Simulation summary

r2SCAN+rVV10 gives KNaSiF6 [Pnma] a net magnetization of 0.00 μB/atom. an optimally tuned hybrid (PBE-based) predicts that ordered Mg0.5Hg0.25Cd0.25Te [I-42m, #121] has a short-range HFX fraction α_SR (tuned) of 38.4 % and a spread of the Wannier function used for tuning of 3.09 Å². r²SCAN gives the (013) face of ZrNiIr [Imma, #74] (treated as non-magnetic) a WF of 4.27 eV. r2SCAN+rVV10 predicts that InTe2 [Pnnm, #58] has a net magnetization of 0.00 μB/atom. GGA-PBEsol predicts that Ti2Rh5Al [Pbam, #55] has an E_form of -0.86 eV/atom. r²SCAN predicts that the (100) face of Au3HfTe4 [P-43m, #215] has a WF of 5.00 eV. r2SCAN+U predicts that the (110) face of alpha-MnMoO4-type CrVO4 has an E_ads(H) on an anion of -0.35 eV. r2SCAN+rVV10 predicts that Sr2GaSi [Amm2, #38] has a theoretical density of 3.90 g/cc, an E_hull (compound itself excluded from the hull) of 5 meV/atom, a cohesive energy per atom of 3.48 eV/atom and a density of states at the Fermi energy of 0.37 per eV per atom. r²SCAN gives FePd8 [I4/mmm, #139] a G of 65 GPa and a tensile modulus of 175 GPa. a search for surface states (r2SCAN) predicts that chalcopyrite MgGeP2 (remark: may differ on a face or cut of like energy) has a calculated band gap narrowing due to unoccupied surface states of 0.55 eV, a calculated energy by which filled surface states extend into the bandgap of 0.00 eV and a calculated energy range of the band gap covered by surface states of 0.55 eV. r2SCAN+rVV10 gives Ga2SnTe [I-42d] an E_form of -0.17 eV/atom. r2SCAN+rVV10 predicts that the (21-1) face of Co4Pt [P21/m, #11] has an E_surf of 2.67 J/m². HSE predicts that MgMo2O4 [Fd-3m, #227] has a calculated minimum vertical gap between the valence and conduction bands of 2.62 eV, a theoretical density of 5.71 g/cc and an E_hull (compound itself excluded from the hull) of 121 meV/atom. r²SCAN gives K6PdSi2 [R-3m] an atomic volume of 35.0 Å³ per atom. r²SCAN predicts that Pd5Au3 [Cmmm, #65] has an average vacancy-set energy of 1.06 eV. r2SCAN+rVV10 predicts that Zn2TaN3 [Pmc21, #26] has an atomic volume of 12.7 Å³ per atom.